{"compound": "TaW4S8Se2", "space_group": "Cm", "system": "sheet, 1 layer", "method": "optB88-vdW", "density of states within about 0.2 eV of the Fermi level [states/eV per atom]": 0.242}
{"compound": "Cu2SiS3", "system": "slab model of the (010) surface, ca. 11 Å thick, in the ordered crystal's own setting", "method": "r2SCAN", "electron affinity [eV]": 4.18}
{"compound": "magnesium lead tin selenide MgPb3Sn2Se6", "space_group": "P3m1, No. 156", "system": "neutral vacant tin site (site 1 of 2), 36-atom host supercell, chemical potentials taken from the elemental phases", "method": "PET-MAD-S 1.6 (machine-learned potential)", "defect formation energy [eV]": 0.51}
{"compound": "Cr5Rh", "space_group": "P4/mmm", "method": "r2SCAN", "remark": "doubtful", "lattice constant a [Å]": 2.967, "lattice constant c [Å]": 9.011}
{"compound": "Sr2NH", "space_group": "R-3m, No. 166", "system": "neutral vacant strontium site, cell size N_atoms = 28", "method": "HSE06", "mean outward shift of the defect site's first shell of neighbours [Å]": 0.264, "largest shift of a host atom [Å]": 0.294}
{"compound": "tantalum iron phosphide Ta4FeP", "space_group": "P4/mcc, No. 124", "system": "neutral iron-on-tantalum antisite, cell size N_atoms = 24", "method": "r2SCAN", "remark": "doubtful", "mean outward shift of the defect site's first shell of neighbours [Å]": -0.017, "largest shift of a host atom [Å]": 0.098}
{"compound": "Zr-Sc-Pt-Zn compound ZrSc7Pt4Zn2", "space_group": "Cm, No. 8", "system": "middle dopant pair", "method": "r²SCAN+rVV10", "density of states within about 0.4 eV of the Fermi level [states/eV per atom]": 0.641}
{"compound": "D019 MoCo3", "system": "tungsten replacing molybdenum, 1-in-6 replacement", "method": "r2SCAN", "density of states within about 0.4 eV of the Fermi level [states/eV per atom]": 0.692, "spin polarisation near the Fermi level [%]": 0.65, "net spin moment of the cell [μB]": 11.55, "largest spin moment on one atom [μB]": 0.831}